DFT results

A two-dimensional crystal of Hf1 Se1 Te1 (+1% biaxial strain in its plane) was studied in GGA-PBE, where its ionization energy equals 4.78 eV.